Calculated properties

hybrid DFT (HSE06) gives Mg4Al6O12S (I-43m, #217) a calculated band gap E_g of 5.53 eV. r²SCAN+rVV10 gives Rb2Ag2ZrS4 (C222, #21) an average volume per atom of 26.9 A^3/atom. r²SCAN+rVV10, calibrated predicts that La3Sb2Te (Immm, #71) (element: Sb) has a ¹²¹Sb isomer shift of 1.14 mm/s. DFT (r2SCAN) gives BeZn15Ge16P32 (I-4, #82) an average volume per atom of 19.8 A^3/atom. DFT (r2SCAN) gives the (101) surface of Sr3In2O6 (I4/mmm) an E_vac − E_VBM of 4.67 eV. DFT (r2SCAN) gives CuTa2Te4 (C2/m) a mass density of 9.30 g/cm3, an E_compound − E_competing phases of 103 meV per atom, a cohesive energy E_c of 4.41 eV per atom and a total density of states (TDOS) at E_F of 0.46 per eV per atom. r²SCAN+rVV10 gives a (010)-oriented CaLaPd surface (Cmcm, #63) a work function of 2.72 eV. r²SCANh gives Sr16Ge7O28(PO4) (P1, #1) a magnetic moment of 0.00 Bohr magnetons per atom. r²SCAN+rVV10 gives In2AlSb3 (I-4m2, #119) a mass density of 5.26 g/cm3, an E_compound − E_competing phases of 8 meV per atom and a cohesive energy E_c of 3.11 eV per atom. DFT (r2SCAN) gives Sc3Se (Pnma) an incompressibility of 67 GPa. DFT (r2SCAN) gives Sc3Te (Cmcm) an E_form of -0.68 eV per atom. r²SCAN+rVV10 predicts that a (010)-oriented Rb3NbTe2Se2 surface (Pnma, #62) has a surface formation energy of 0.24 J/m^2. a learned potential, on a structure that the potential relaxed and DFT didn't predicts that ZrTa3B4 (Pm-3m, #221) has a MLIP-relaxed volume (no DFT relaxation) of 12.43 A^3/atom, an energy of formation ΔE_f from a machine-learned interatomic potential at the geometry optimized with that potential rather than DFT of -0.646 eV per atom and a MLP-predicted formation energy with respect to competing phases for a structure relaxed by the MLP only, without DFT of 209 meV per atom. DFT (PBEsol) gives perovskite-type LuRh3B a shear modulus of 103 GPa and a Young's modulus (Y) of 267 GPa. DFT (r2SCAN) gives Rb24Pb7MnF48 (P-1, #2) a magnetic moment of 0.00 Bohr magnetons per atom. DFT (r2SCAN) gives the (01-15) surface of MgZr3Ni8 (R3m) (no spin) a surface formation energy of 2.18 J/m^2.